First-principles data

Task: estimate the harmonic transition-state theory on r2SCAN+rVV10//rev-vdW-DF2 result for *NH3 → *NH2 + *H on the Al/Ni-terminated NiAl(110) facet (remark: the same calculation in rev-vdW-DF2 missed its lab check on barriers).
Answer: lg(k_fwd/s⁻¹) at 200 °C 1.7, lg(k_fwd/s⁻¹) at 300 °C 3.5, lg(k_fwd/s⁻¹) at 400 °C 4.8, log₁₀(k_−1/s⁻¹), reverse step, per site with θ = 1 for each reacting adsorbate, T = 300 °C 4.0 and reactive sticking coefficient at 300 °C (log10) -3.7

Task: estimate the PBEsol ΔSCF on r2SCAN+rVV10 geometries result for an O atom (in Cl3MoO; bonded to Mo, and to Si of the surface) of reacted MoOCl4 (split into Cl3MoO (on Ni and Si) and Cl (on Si)) on clean (010)-oriented NiSi surface (Pnma convention, b shorter than a and c) (θ = 0.89 nm⁻²) (remark: its lab check passed, but had no case like this; the thin slab distorts; the surface is metastable, as it has a lower form; other products may be lower).
Answer: O 1s binding energy (referenced to the Fermi level, calibrated to one measured line) 530.56 eV

Q: What does LC-ωPBE-D3(BJ)/SMD//B3LYP-D4 give for the reaction of H3O⁺(aq) with the GeO2 model cluster Ge(OH)F2-OGe(OH)3 that hydrolyzes the Ge–O bond (plus 3 explicit H2O, etchant conc. 1 M, proceeding associatively on a path other than the lowest found) (remark: this method missed its lab check; probably too high, as the hydronium must stay beside the bond)?
A: The largest free energy barrier at 25 °C measured from the reactants or any preceding minimum is 62.2 kJ mol⁻¹.

Q: What does transition-state theory on r2SCAN+rVV10 give for MoCl5 adsorbed on a full inhibitor layer of trimethoxy(propyl)silane (bound by Si(nPr)(OMe)3 → SiC5H13O2* + CH3O*; 1.3 per nm²), less one molecule per cell, on bare C54 TiSi2(001) surface (in-plane cell area 1.57 nm²) (remark: not checked against measurements; the slab has a lower form; with estimated vibrations)?
A: The kB T² d ln k_des/dT for molecular desorption at 400 °C is 7.92 eV, the log10(A_des / s⁻¹) for molecular desorption at 400 °C is 19.4, the lg(k_des/s⁻¹), molecular desorption, T = 250 °C is -57.0, the lg(k_des/s⁻¹), molecular desorption, T = 400 °C is -39.9 and the lg(k_des/s⁻¹), molecular desorption, T = 550 °C is -29.1.

Q: What does rev-vdW-DF2//r2SCAN+rVV10 give for the reaction Mg (adatom) + In (top layer) → Mg (top layer) + In (adatom) (an adatom's exchange into the top layer) on clean (11-20) surface of InN (in-plane supercell area 1.40 nm²) (remark: not checked against measurements)?
A: The activation energy Ea is 0.38 eV and the activation energy of the reverse reaction is 1.58 eV.

Q: What does r2SCAN on HSE06 geometries give for Ru on Hf's site in monoclinic HfO2 (P21/c) (charge +1, spin 3/2, about C1 symmetry, nucleus: O with 3 Hf at 2.06 to 2.12 Å, 2.76 Å from the atom with the most spin)?
A: The ¹⁷O quadrupolar coupling constant CQ is 1.68 MHz and the Voronoi spin population of the atom is 0.034 electrons.

Task: estimate the HSE06-D3(BJ)//r2SCAN+rVV10 result for the reaction O-[C2H6ClSi]* + Ru(EtCp)2 → O-Ru(EtCp)* + [C2H6ClSi]EtCp (Ru(EtCp)2 = bis(ethylcyclopentadienyl)ruthenium) at a full inhibitor layer of dichlorodimethylsilane (bound by SiMe2Cl2 + H* → SiC2H6Cl* + HCl; 2.8 per nm²), less one molecule per cell, on amorphous SiO2 with 4.1 OH/nm² (in-plane cell area 1.45 nm²) (remark: not checked against measurements; from a constrained structure, not a true saddle; one patch of a glass that a learned potential made; the slab has a lower form).
Answer: energy of the transition state with respect to the separated reactants 2.19 eV and activation barrier from the adsorbed state 3.13 eV

Q: What does HSE06 give for a P_Al center in alpha-Al2O3 (charge -1, spin 1/2, about C3 symmetry, nucleus: P with 3 O at 1.88 to 1.90 Å, part of the defect and with the most spin)?
A: The Voronoi spin population of the atom is 0.680 electrons, the p contribution to the site's PAW-sphere spin magnetisation is 0.466 electrons and the Nd↑ − Nd↓ in the atom's PAW sphere is 0.017 electrons.

Task: estimate the r2SCAN result for slip on (110) with slip vector [001] in AlCo (Pm-3m) (2% biaxial tensile strain in the plane).
Answer: magnitude of the slip vector 2.880 Å

Q: What does HISS + one-dimensional multiphonon theory with HSE06 coupling give for substitutional Tc on the Ga site in monoclinic InGaZnO4 (indium gallium zinc oxide) (P2/m) (ordered cation arrangement, net magnetization 3 μB (q = +1), 4 μB (q = 0)) (remark: other routes probably dominate; such values missed their lab check badly, and real capture can be far faster)?
A: The direct NMP electron capture cross section, 300 K, charge state +1 is 4.9e-14 cm² and the hole-capture cross section of the 0 charge state at 300 K, direct multiphonon process is 1.5e-23 cm².

Q: What does PBEsol give for the [1-10] step on the (110) surface of MoSi2 (C11b structure, unreconstructed, one layer high, from the vicinal (1 1 -1) surface with terraces 7.8 Å wide, third lowest-energy edge termination in PBEsol at midway chemical potentials, whose least coordinated atom is Mo with 5 neighbours, with 1 fewer Si atom per period than the crystal and its terraces would have, for the Si atom with 9 neighbours within 3.13 Å)?
A: The displacement u⊥ from the bulk lattice site (normal to the vicinal plane, positive outwards) is 0.12 Å and the average relative bond-length change Δd/d_bulk is 0.7 %.

Task: estimate the DD-r2SCAN result for a N_Si center in β-Si3N4 (N↑ − N↓ equivalent to 1 μB at q = -4 and 0 μB at q = -5) (remark: one charge is never the lowest (negative U); the same atoms are lower as another defect; an unsure charge correction; such values missed their lab check).
Answer: full width at half maximum of the emission band at 0 K for hole capture at charge -5 0.43 eV

Q: What does LAK on r2SCAN geometries give for an O atom (bonded to 2 In and 1 Ga at 1.84 to 2.38 Å) in amorphous In-Ga-O with In:Ga = 1:1 (defect-free, melt-quenched sample 3) (remark: such values missed their lab check; a learned potential made the glass)?
A: The NQCC C_Q for ¹⁷O is 5.23 MHz.

Q: What does LDA give for wurtzite GaN with 33.3% Ca and 16.7% Nb on the cation sublattice (zero external stress, random alloy modelled by one Ga24Ca16Nb8N48 SQS) (remark: not checked against measurements)?
A: The √(C33^D/ρ) is 5.60 km s⁻¹.

Task: estimate the HSE06 result for the B_C–H_i complex in 4H-SiC (P63mc) (4H polytype, charge -1, spin 1/2, on the quasi-cubic site of C, about Cs symmetry, nucleus: B with 1 H at 1.31 Å and 4 Si at 1.93 to 1.99 Å, part of the defect, 1.31 Å from the atom with the most spin) (remark: this charge is never the stable one).
Answer: ¹¹B quadrupolar coupling constant CQ 1.13 MHz, electric field gradient asymmetry parameter 0.53, Voronoi spin population of the atom 0.082 electrons, s-projected spin magnetization within the atom's PAW sphere 0.005 electrons and p contribution to the site's PAW-sphere spin magnetisation 0.017 electrons

Task: estimate the HSE06 on r2SCAN+rVV10 geometries result for rock-salt MgO with 2 Be for Mg in 16 formula units (one quasi-random cell, stress-free) (remark: not checked against measurements).
Answer: formation energy from 0.875 MgO (rock salt) + 0.125 BeO (wurtzite) 183.0 meV per formula unit

Task: estimate the RPBE result for a Sb_Rh center in face-centered cubic Rh (remark: the same calculation in PBEsol missed its lab check).
Answer: V_rel 5.8 Å^3, rate of change of formation energy with (111) in-plane biaxial tensile strain -129 meV/% and dE_f/dε (uniaxial stress ∥ [100], tensile ε > 0) -35 meV/%

Q: What does PBE0-D3(BJ) on r2SCAN+rVV10 geometries give for the reaction Si-CH3 + H2S → Si-SH + CH4 of one molecule with one Si-CH3 bond in amorphous carbon-doped silicon oxide (SiCOH) with a methyl/Si molar ratio of two thirds (represented by Si27C18O45H54) (one representative site, d(Si–C) = 1.83 Å, attacked Si bound to 3 O + 1 C, leaving C to 3 H + 1 Si, ∠Si–C–X = 109°, 110°, 113°) (remark: the same calculation in r2SCAN+rVV10 missed its lab check on reaction energies; the glass is a bond-switching model)?
A: The net reaction energy (zero at infinitely separated molecule and glass, byproduct evolved as free gas, exothermic negative) is -0.67 eV.

Q: What does LAK + Boltzmann transport with a constant mean free path give for CsCl-type RhTi (DFT-r2SCAN optimised crystal structure) (remark: the same calculation in r2SCAN missed its lab check; the lattice has imaginary phonons at 295 K in one or more functionals)?
A: The apparent carrier concentration from the magnitude of the mean Hall coefficient at 295 K is 6.81 ×10²² cm⁻³ and the Hall mobility at 295 K normalized to a 1 nm mean free path is 1.69 cm²/Vs.

Task: estimate the PBEsol result for P substituting for Si at the Σ11 (113)[1-10] symmetric tilt grain boundary in fluorite CoSi2 (one solute atom per 0.94 nm²) (remark: not checked against measurements; the fracture surfaces are metastable).
Answer: ΔW_sep per solute atom (Rice-Wang), solute at the most stable site of either fracture surface, negative for embrittlement -0.58 eV

Task: estimate the scalar-relativistic PBE0 result for the V–W pair (neutral atoms, isolated) (lowest electronic state found, head-on collision, vs. center-of-mass energy) (remark: not checked against measurements; lacks spin-orbit coupling, which matters here).
Answer: minimum internuclear distance at a collision energy of 1 eV 1.609 Å, minimum internuclear distance at a collision energy of 3 eV 1.533 Å, minimum internuclear distance at a collision energy of 10 eV 1.403 Å, minimum internuclear distance at a collision energy of 30 eV 1.245 Å and minimum internuclear distance at a collision energy of 100 eV 1.036 Å

Q: What does r2SCAN-D4/SMD//B3LYP-D4 give for HF attack on a SiF3-OSi(OSiH3)3 cluster representing SiO2 with Si–O bond rupture in aqueous medium (3 added explicit waters, c(etchant) = 1 mol/L, along the associative path) (remark: this method missed its lab check; in ωB97M-V/SMD it lies below a neighboring minimum, so is no barrier from that side)?
A: The Gibbs free energy change at 25 °C from the isolated reactants to the third transition state (transfer of hydrogen) is -6.0 kJ mol⁻¹.

Task: estimate the r2SCAN result for a Ru_i center in A-La2O3 (remark: this charge state isn't settled).
Answer: ruthenium Bader net charge at a total defect charge of +4 1.56 e

Q: What does rev-vdW-DF2 give for the surface reaction Ru(CH2CHCHCH2)(CO)3(ads) + O(ads) → Ru(CH2CHCHCH)(CO)3(ads) + OH(ads) on Ru(0001) (remark: this method puts whole depositions too far uphill)?
A: The reaction energy E_rxn, non-interacting separate adsorbates is 0.41 eV.

Task: estimate the ωB97M-V//ωB97X-D3(BJ) result for the gas-phase ion-pair formation e⁻ + GaMe(nPr) → Ga(nPr)⁺ + CH3⁻ + e⁻ (remark: not checked against measurements).
Answer: thermochemical threshold Eth(0 K) 8.65 eV

Task: estimate the PBEsol result for w-AlN:Sc with Sc at 8.33% of cation sites ((0001) monodomain film, in-plane biaxial strain +3%, a single quasi-random Al44Sc4N48 configuration) (remark: not checked against measurements).
Answer: piezoelectric stress coefficient e33 2.66 C/m2, piezoelectric stress coefficient e31 -0.55 C/m2, piezoelectric stress coefficient e15 -0.13 C/m2 and effective piezoelectric stress coefficient e31,f of a clamped film -1.94 C/m2

Q: What does TASK give for interstitial O near the interface of amorphous SiO2 on amorphous InGaZnO4 (3.0 Å into the amorphous InGaZnO4 from interface 2, bonded to 1 In + 1 O at charge +1, bonded to 3 In at charge -2) (remark: one site in one model; a metastable level in HSE06; the glass itself may hold the carrier; not converged with the cell's size; its depth differs with its charge; the same calculation in HSE06 missed its lab check)?
A: The (-1/-2) charge transition level above the a-InGaZnO4 VBM is 0.67 eV.

Q: What does PBEsol (partly with r2SCAN force constants) + T-matrix and Boltzmann transport give for Sn on Ga's site in β-Ga2O3 (C2/m) (octahedral Ga site, charge +1, no free-carrier scattering, 1e20 defects/cm³) (remark: the same calculation in r2SCAN missed its lab check on dopants that give free carriers; the defect's scattering is probably a little low; the longest shear waves are probably too slow)?
A: The average rate of phonon scattering by defects at 1 THz from bond-stiffness changes alone is 0.050 ns⁻¹.

Task: estimate the r2SCAN-D4//ωB97X-D3(BJ) result for the TaBr4⁺ + Cl + 2e⁻ channel in electron ionization of gaseous TaClBr4 (remark: not checked against measurements).
Answer: thermochemical threshold Eth(0 K) 10.44 eV

Q: What does ωB97M-V/SMD//B3LYP-D4 give for the intermediate in the aqueous cleavage of the Si-H bond of SiH(SiH3)2-H (a cluster model of silicon) by F⁻ (3 further explicit waters, etchant at 1 mol/L, associative path; at this point: adduct)?
A: The Wiberg bond index (WBI) for the Si-H bond to the departing group is 0.92, the partial charge on the central Si from IAO population analysis is 0.41 e, the charge of the departing H atom in the intrinsic atomic orbital basis is -0.16 e and the Wiberg bond index of the newly formed Si–F bond is 0.26.

Task: estimate the ωB97M-V//ωB97X-D3(BJ) result for the gas-phase dissociation Sn(iPr)(NMe2)3 → Sn(NMe2)3 + iPr (remark: not checked against measurements).
Answer: 0 K bond dissociation energy 2.40 eV

Q: What does DD-PBE0 give for an interstitial O2 molecule in amorphous In-Ga-Zn oxide (In:Ga:Zn = 1:1:2) (at a site beside a void where it rests at charge 0 as a triplet O2 molecule, with O bonded to no metal, and O bonded to no metal) (remark: a learned potential made the glass; not checked against measurements, and a related check on crystals missed; one site in one model; includes a lasting rearrangement of the glass)?
A: The effective correlation energy U_eff is -0.43 eV.